1. WMo3N4 [P2/m, no. 10]: PET-OMat-S (machine-learned potential) formation energy from the elements -0.4 eV atom⁻¹
2. BiSbSe3 [R3m, no. 160]: MACE-MPA-0+D3(BJ) (machine-learned potential) K0 36 GPa
3. HfNbO4 [P-4m2, no. 115]: DFT-PBE density of electronic states g(E) within roughly 0.2 eV on either side of the Fermi level 0.665 states/eV per atom
4. Fe2Ni [C2/m, no. 12], +1% (001) biaxial strain: MEAM (force field) cell volume per atom 12 Å³ per atom